Computed values

## trigonal Ru2Ba3NaO9 (P-3m1, no. 164), neutral C at an interstitial site, 30-atom supercell, referenced to the pure elements
r2SCAN+SOC results
E_f: 1.1 eV

## rhombohedral Ge2Bi2STe4 (R3m, no. 160), neutral Ge vacancy (next to 3 Te), 36-atom supercell, referenced to the pure elements
mBEEF results
remark: doubtful: it includes the strain energy of another functional's geometry
E_f: 0.5 eV

## orthorhombic HgMgS2 (Pmc21, no. 26), neutral Mg vacancy, 32-atom supercell, referenced to the pure elements
BEEF-vdW results
remark: doubtful: it includes the strain energy of another functional's geometry
E_f: 5.5 eV

## trigonal IrLa6Te2 (P31m, no. 157), neutral Te vacancy, 27-atom supercell, referenced to the pure elements
HSE06 results
remark: doubtful: it includes the strain energy of another functional's geometry
E_f: 4.7 eV

## orthorhombic Zn2MgS3 (Cmc21, no. 36), neutral O at an interstitial site, 48-atom supercell, referenced to the pure elements
r2SCAN results
E_f: -0.7 eV

## tetragonal YLa6S8 (I4/mmm, no. 139), neutral La vacancy, 30-atom supercell, referenced to the pure elements
r2SCAN+D3(BJ)-ATM results
remark: doubtful
E_f: 2.9 eV

## monoclinic Sn4Pb4S7Se (Pm, no. 6), neutral Pb vacancy (site 2 of 4), 32-atom supercell, referenced to the pure elements
optB88-vdW results
remark: doubtful: it includes the strain energy of another functional's geometry
E_f: 1.5 eV

## tetragonal Ca4Sr3 (I4/mmm, no. 139), neutral Sr vacancy (next to 6 Ca and 8 Sr), 35-atom host supercell, Ca-rich regime
r2SCAN results
E_f: 1.0 eV

## trigonal AlRuZr (P31m, no. 157), neutral Al vacancy, 27-atom supercell, referenced to the pure elements
rev-vdW-DF2 results
remark: doubtful: it includes the strain energy of another functional's geometry
E_f: 2.7 eV

## trigonal Pd2LaBaAs2 (P-3m1, no. 164), neutral O at an interstitial site, 24-atom supercell, referenced to the pure elements
BEEF-vdW results
remark: doubtful: it includes the strain energy of another functional's geometry
E_f: -2.5 eV

## Ta2MoAlN2 (P4/nmm), neutral C interstitial, 48-atom cell, from the pure elements
MS1 results
remark: doubtful: it includes the strain energy of another functional's geometry
E_f: 1.7 eV

## MoIr2Co (Cmcm), neutral Ir-on-Mo antisite, 32-atom cell, from the pure elements
PET-OMat-S (machine-learned potential) results
E_f: 1.5 eV

## monoclinic Hg5CdSTe5 (Cm, no. 8), neutral Hg vacancy (site 4 of 5), 36-atom supercell, referenced to the pure elements
HSE06 results
remark: doubtful: it includes the strain energy of another functional's geometry
E_f: 2.2 eV

## trigonal In4Se3S (P-3m1, no. 164), neutral S vacancy, 48-atom supercell, referenced to the pure elements
r2SCAN+D3(BJ) results
E_f: 3.0 eV

## Ge6SSe4Te (P3m1), neutral Se-on-Ge antisite (site 6 of 6), 48-atom cell, from the pure elements
rev-vdW-DF2 results
remark: doubtful: it includes the strain energy of another functional's geometry
E_f: 2.0 eV

## SnGe9Si2 (P-4m2), neutral Sn vacancy, 48-atom cell, from the pure elements
HSE06 results
remark: doubtful: it includes the strain energy of another functional's geometry
E_f: 2.5 eV